Simulation summary

Task: estimate the r2SCAN+SOC result for AgScSnTe3 in P21/m.
Answer: valence-band spin splitting 0.00 meV, valence-band spin-splitting strength α_v 0.00 eV Å, conduction band spin-splitting energy 0.00 meV and linear spin-splitting coefficient of the conduction band 0.00 eV Å

Task: estimate the r2SCAN+U result for Ba4GdMn3O12 in R-3m.
Answer: free-carrier plasma frequency 0.73 eV, root mean square (RMS) electron velocity on the Fermi surface 0.77 ×10⁵ m/s, ρλ 77.1 ×10⁻¹⁶ Ω m², minimum plasma frequency 0.47 eV, largest principal value of ω_p 0.82 eV and ρλ along the most favorable axis 61.7 ×10⁻¹⁶ Ω m²

Task: estimate the r2SCAN+U result for NiGa₂GeO₆ in C2/c, monoclinic.
Answer: Ga–O nearest-neighbor distance 1.81 Å, Ge–O nearest-neighbor distance 1.85 Å and Ni–O nearest-neighbor distance 2.02 Å

Task: estimate the DFT (r2SCAN) result for CsMgF3 in Pm-3m.
Answer: modulus of rigidity 42.8 GPa, elastic modulus 107 GPa, transverse contraction ratio 0.25, density 4.82 g/cc, bulk modulus of elasticity 72.9 GPa and universal anisotropy index A^U 0.49

Q: What does DFT (r2SCAN) give for Li₆O(AsO₄)Br in F4̄3m, cubic?
A: The As–O nearest-neighbor distance is 1.69 Å, the Li–O nearest-neighbor distance is 1.95 Å and the Li–Br nearest-neighbor distance is 2.98 Å.

Q: What does r2SCAN+rVV10 give for ICl₃ in P1̄, triclinic?
A: The ΔH_f is -0.4 eV/atom.
In experiments on ICl3 (P-1), the formation enthalpy is -89.5 kJ/mol, or -0.232 eV/atom (298 K).

Task: estimate the DFT (r2SCAN) result for TiMoB₂ in Amm2, orthorhombic.
Answer: wavelength of the dip in R(λ) 410 nm and reflectivity at the dip 43 %

Q: What does DFT (r2SCAN) give for CaPtSbO₆ in P3̄1c, trigonal?
A: The mean Bader basin volume V_Bader of Ca is 12.2 Å3, the mean Bader basin volume V_Bader of Pt is 12.0 Å3, the mean Bader basin volume V_Bader of Sb is 9.3 Å3 and the mean Bader basin volume V_Bader of O is 14.1 Å3.

Task: estimate the DFT (r2SCAN) result for Na6CrH8 in Fm-3m.
Answer: average volume per atom 14 Å³ per atom

Q: What does hybrid DFT (HSE06) give for Ag2ZnSnTe4 in I-4?
A: The calculated minimum direct band gap is 0.88 eV, the calculated fundamental gap including spin–orbit effects is 0.65 eV and the calculated direct gap E_g,dir with spin-orbit coupling included is 0.65 eV.

Task: estimate the DFT (r2SCAN) result for ErCo₄B₄ in P4₂/nmc, tetragonal.
Answer: B quadrupolar coupling magnitude 0.544 MHz and highest NQR transition frequency for B 0.281 MHz

Q: What does DFT (r2SCAN) give for Hf₃Ge₂ in P4/mbm, tetragonal?
A: The density of states at the Fermi level with spin-orbit coupling is 0.60 per eV per atom.

Q: What does DFT (r2SCAN) give for La₁₂MgAl₃ in P4/mmm, tetragonal?
A: The La 5d partial density of states at the Fermi level per eV per La atom is 1.30, the La 4f partial density of states at the Fermi level per eV per La atom is 0.13 and the Al 3p partial density of states at the Fermi level per eV per Al atom is 0.64.

Q: What does DFT (r2SCAN) give for Ca3Pd5Zn6 in Pmmn?
A: The Ca 3d partial density of states at the Fermi level per eV per Ca atom is 0.37, the Pd 4d partial density of states at the Fermi level per eV per Pd atom is 0.16 and the Zn 3d partial density of states at the Fermi level per eV per Zn atom is 0.006.

Q: What does r2SCAN+rVV10 give for C₄H₇NO₅ in P2₁2₁2₁, orthorhombic?
A: The hull distance is 144 meV/atom, the cohesive energy (E_coh) is 4.63 eV/atom and the density is 1.83 g/cc.

Task: estimate the r2SCAN+rVV10 shifted to the HSE06 gap result for C₁₃H₂₀O₃ in P1̄, triclinic.
Answer: long-wavelength index of refraction 1.62, electronic dielectric constant 2.64, n(589 nm) 1.64, Δn (long-wavelength limit) 0.098, birefringence at 589 nm 0.105 and V-number 60